Simulation summary

1. Zn2SnGeO6 (space group R3, #146): SevenNet-0 (machine-learned potential) lowest zone-center optical phonon frequency (negative if imaginary) 106.3 1/cm
2. Ti4Ni4GeSi3 (space group Pm, #6): MACE-MPA-0 (machine-learned potential) lowest zone-center optical phonon frequency (negative if imaginary) 109.0 1/cm
3. HfZrN2 (space group P4/mmm, #123), uniaxial [100] strain of +2%, laterally clamped: SevenNet-0 (machine-learned potential) lowest zone-center optical phonon frequency (negative if imaginary) 28.07 1/cm
4. Al4As3P (space group P-43m, #215): DFT-LDA lowest zone-center optical phonon frequency (negative if imaginary) 95.98 1/cm
5. HfZrTi4N6 (space group C2/m, #12): SevenNet-0 (machine-learned potential) lowest zone-center optical phonon frequency (negative if imaginary) 103.5 1/cm
6. HfSn5N8 (space group F-43m): PET-OMAD-S (machine-learned potential) lowest zone-center optical phonon frequency (negative if imaginary) 104.8 1/cm
7. Ga4Se3S (space group P3m1, #156): PBE+D3(BJ) lowest zone-center optical phonon frequency (negative if imaginary) 21.05 1/cm
8. MgZnSe2 (space group P-4m2): DFT (PBE) lowest zone-center optical phonon frequency (negative if imaginary) 72.21 1/cm
9. Co2PtIrSi4 (space group Pm, #6): PET-OMat-S (machine-learned potential) lowest zone-center optical phonon frequency (negative if imaginary) 99.14 1/cm
10. hexagonal-diamond Ge, under uniaxial strain of -1% in the [11-20] direction: DFT-LDA lowest zone-center optical phonon frequency (negative if imaginary) 52.16 1/cm
11. InScZnO4 (space group R3m): DFT-LDA lowest zone-center optical phonon frequency (negative if imaginary) 81.13 1/cm
12. MgAl (space group R-3m, #166), under uniaxial strain of -2% in the [1-100] direction: MEAM (force field) lowest zone-center optical phonon frequency (negative if imaginary) 157.7 1/cm
13. HfZrO4 (space group P-4m2), at 2 GPa: DFT (PBE) lowest zone-center optical phonon frequency (negative if imaginary) 71.09 1/cm
14. VCoSi (space group F-43m, #216), under uniaxial strain of +3% in the [001] direction: PET-OMat-S+D3(BJ) (machine-learned potential) lowest zone-center optical phonon frequency (negative if imaginary) 291.5 1/cm
15. LaLuO3 (space group C2/m): MACE-MPA-0+D3(BJ) (machine-learned potential) lowest zone-center optical phonon frequency (negative if imaginary) 47.94 1/cm
16. KMgNdHg (space group F-43m, #216): PET-OMat-S (machine-learned potential) lowest zone-center optical phonon frequency (negative if imaginary) 49.79 1/cm